Simulation summary

At the HSE06 level, CaLa2Au (space group R-3m) shows a cell volume per atom of 38 Å3/atom.